When the reaction HCl(g) → HCl(surface, split or whole) on initially clean MgO(100) with 8.5 adsorbed HCl molecules per nm² (1.41 nm² supercell) is calculated with HSE06//r²SCAN+rVV10 (remark: not checked against measurements; a rebuilt layer, which a real surface needn't reach), the mean energy change of the reaction on going from 5.7 nm⁻² to this coverage is -1.17 eV.
When the reaction NiH(tmeda)Cl* → Ni(tmeda)Cl* + H* on Al-terminated Ni2Al3(10-11) (tmeda: tetramethylethylenediamine) is calculated with RPBE//rev-vdW-DF2 (remark: this method puts whole depositions too far uphill), the reaction energy E_rxn, non-interacting separate adsorbates is -0.12 eV.
When the ligand transfer F* + AlCl(CH3)2 → Cl* + AlF(CH3)2, which hands Cl to a top Sc atom (originally bonded to 5 F; already with 2 Cl in place of as many F) on ScF3(100) at its fivefold site (1.62 nm² cell) is calculated with r²SCAN+rVV10 (remark: other bonds change too), the r(Cl-Sc) at the TS, bond formed is 2.48 Å, the r(Al-F) at the TS, bond formed is 2.08 Å, the interatomic Al-Cl distance in the activated complex (bond cleaved by the reaction) is 2.70 Å and the lower bound on ν‡, the imaginary frequency at the saddle point is 78 cm^-1.
When the reaction TaCp(CO)2* → Ta(CO)2* + (Cp)* on N-terminated ε-TaN(10-11) is calculated with optB88-vdW//rev-vdW-DF2 (remark: the same calculation in rev-vdW-DF2 missed its lab check; a pose with a barely broken bond is lower; a much lower path may exist), the activation energy from the adsorbed reactant is 1.08 eV.
We ran HSE06 on r²SCAN+rVV10 geometries on zinc blende GaN with Zn on 8.33% of the cation sites and Sn on 8.33% of the cation sites (stress-free, one quasi-random Ga40Zn4Sn4N48 cell) (remark: not checked against measurements) and found that its valence band top measured from that of the wurtzite phase, using anion alignment is 0.14 eV and its lowest unoccupied level relative to that of the wurtzite phase, aligned at the anions is -0.07 eV.
When self-trapped holes (a peroxide at charge +2) in amorphous In-Ga-Zn oxide (In:Ga:Zn = 2:3:1) (on atoms within a few Å of an O site at the top of the valence band, originally bonded to Ga at 1.86 Å, Zn at 1.88 Å, In at 2.06 Å) is calculated with HSE (remark: a learned potential made the glass; not checked against measurements, and a related check on crystals missed; one site in one model), the (2+/0) defect level below the bottom of the conduction band is 1.70 eV and the (2+/0) defect level above the top of the valence band is 0.91 eV.
We ran RPBE//rev-vdW-DF2 on the dissociation of adsorbed MoI4 into adsorbed MoI3 and I on Mo/N-terminated β-Mo2N(001) (remark: the program warned about an electronic state; it probably has a faster way to split; no saddle, as the path falls straight to the products; a reactant or product has no intact minimum; further bonds break past the saddle) and found that its maximum energy along the proposed reaction path, relative to the gas-phase reactant is -3.85 eV.
We ran LAK on r²SCAN geometries on an O atom (of a hydroxyl; neighbours Zn at 2.05 Å (which has 4 O), Zn at 2.08 Å (4 O), In at 2.48 Å (5 O); H at 0.968 Å; 0.97 Å from the defect) at an O vacancy holding two H (charge +2; as one H on metal and a hydroxyl; the missing O was bonded to 1 In, 1 Ga and 2 Zn; nearest metals Ga at 1.9 Å, Zn at 2.0 Å, In at 2.6 Å, Ga at 3.3 Å and Zn at 3.5 Å) in In-Ga-Zn oxide (amorphous, 1:1:4 metal atomic ratio) (remark: such values missed their lab check; a learned potential made the glass; the structure isn't a minimum in HSE06) and found that its ¹⁷O C_Q is -6.84 MHz and its quadrupolar asymmetry parameter η_Q is 0.57.